First-principles data

* BiNO₄ in Aem2, no. 39, atomically thin sheet, 2 layers: r2SCAN+D3(BJ)-ATM electron affinity χ 5.14 eV